With r²SCAN on r²SCAN+rVV10 geometries, we obtain for the adsorbed product of the step O-H* + Hf(NMe2)4 → O-Hf(NMe2)3* + HNMe2 on β-Si3N4(0001) with 6.0 OH and 6.0 NH per nm² (coverage 0.67 per nm²) (remark: the surface is metastable, as it has a lower form; the product may have lower forms) a shift of the vacuum level by the adsorbate (relative to the adsorbate-free surface) of -0.65 eV.
Calculations on hydrolytic Si–N scission by the acid H3O⁺(aq) in a Si(NH2)3-NHSi(NH2)3 cluster representing silicon nitride (explicit solvation by 3 further H2O, 1 mol dm⁻³ etchant, by an associative mechanism) with ωB97M-V/C-PCM//B3LYP-D4 (remark: this method missed its lab check) yield a Gibbs energy of the fourth intermediate relative to the separated reactants (adduct, 25 °C) of -25.7 kJ/mol, a Gibbs energy of the fifth intermediate relative to the separated reactants (adduct, 25 °C) of -67.2 kJ/mol, a Gibbs energy of the sixth transition state relative to the separated reactants (Si-N breaks, 25 °C) of -44.5 kJ/mol and a Gibbs energy of the product complex relative to the separated reactants (25 °C) of -129.2 kJ/mol.
Calculations on the reaction Si-O + H2O → Si-OH + H-O of one molecule with one Si-O bond in a-HfSiO4 (at one 1.65 Å bond chosen for a low-energy saddle point, where the Si under attack has 4 O neighbours and the leaving O has 1 Si and 2 Hf, its other bonds lying at 102° and 127° to this one) with rev-vdW-DF2 on r²SCAN+rVV10 geometries (remark: not checked against measurements; a learned potential made the glass; other bonds change too; the search is unsure in glasses with a metal) yield an energy of the molecule beside the bond before it reacts (relative to the free gas and the empty glass) of -0.58 eV.
Calculations on Si(110), with one H on each top Si atom, after adsorbing 2.4 HF per nm² (1.25 nm² cell) with HSE06//r²SCAN+rVV10 (remark: a rebuilt layer, which a real surface needn't reach; r2SCAN+rVV10 missed its lab check on level shifts) yield a shift of the vacuum level from the unmodified surface (against the potential deep in the slab) of 0.51 eV.
With HSE06 on r²SCAN geometries, we obtain for the (0001) intrinsic stacking fault with ...ABABCACA... stacking in hexagonal beryllium monoxide (BeO) (P6_3mc, No. 186) (stretched by 3% perpendicular to the plane, with the work term for that constant stress included) (remark: not checked against measurements) a fault energy of 72.6 mJ/m².
With transition-state theory on rev-vdW-DF2//r²SCAN+rVV10 (no better than guessing on published processes), we obtain for the initial uptake of methoxo(methyl)bis(methylcyclopentadienyl)hafnium after the inhibitor acetylacetone (enol) (100 Pa; a full layer wherever it stays) on bare W(110) surface versus an amorphous Si3N4 surface with 4.3 NH2 per nm² and 4.3 NH per nm² (precursor supplied at 10 Pa) (remark: this method missed its lab check on sticking probabilities; first steps on ideal surfaces, not a film's selectivity; one patch of a glass that a learned potential made; the slab has a lower form; this approach missed its lab check on selectivity; uptake on W(110) may be too high) a log10 of the uptake rate on W(110) over that on Si3N4 (150 °C) of -9.8, a log10 of the uptake rate on W(110) over that on Si3N4 (250 °C) of -7.8 and a log10 of the uptake rate on W(110) over that on Si3N4 (350 °C) of -6.4.
With a mean-field microkinetic model on rev-vdW-DF2 (worse than guessing on published processes), we obtain for NiSi deposition on NiSi(111) (mixed Ni/Si termination) by two-step (C5H5)NiNO–SiH3N(CH3)2 thermal ALD cycles (doses: 10 Pa for 2 s then 100 Pa for 10 s, with 5 s purges) (remark: this model missed its lab check; the model has no sink for the precursor's carbon, so any that stays limits growth; saturation is unsure, as dense layers rebuild the surface; no growth of NiSi, with solid C favoured; that may be false, as this functional puts deposition too far uphill) a net Ni growth per cycle (200 °C) of 0.00 atoms/nm² and a net Si growth per cycle (200 °C) of 0.00 atoms/nm².
With ωB97X-D3(BJ), we obtain for gaseous In(NCO)2⁻ (singlet, anion of: bis(isocyanato)indium) a Hirshfeld charge on the In atom of 0.22 e and a Hirshfeld charge on each isocyanato ligand of -0.61 e.
Calculations on gaseous VI2 (name: vanadium diiodide) with ωB97M-V//ωB97X-D3(BJ) yield a V 3d share of the extra electron's orbital in the relaxed anion of 88 %, a I 5p share of the extra electron's orbital in the relaxed anion of 10 % and a root-mean-square radius of the extra electron's orbital in the relaxed anion of 1.4 Å.
Calculations on Ta(NH2)F* dissociation to Ta(NH)F* + H* over ε-TaN(10-11) with N termination with r²SCAN+rVV10//rev-vdW-DF2 (remark: this method puts whole depositions too far uphill) yield a reaction energy (each species adsorbed separately) of -0.98 eV.
With HISS, we obtain for Rh replacing Al in sapphire (aluminum(III) oxide) (total spin moment of 0 μB in the 0 charge state and 1 μB in the -1 charge state) (remark: such values missed their lab check) an emission width at 0 K (hole capture at charge -1) of 0.81 eV.
Calculations on wurtzite Al0.75Sc0.25N with Be on 18.8% of the cation sites and compensating vacancies on 6.25% of the N sites (stress-free, one quasi-random Al27Sc12Be9N45 cell, uniform polarization reversal through the layered hexagonal structure) with r²SCAN+rVV10 (remark: not checked against measurements) yield a switching barrier of 90.9 meV per formula unit, an energy of the reversed state relative to the start, with the dopants left in place of 7.1 meV per formula unit and a spontaneous polarization (half the charge switched along c) of 91.0 μC/cm².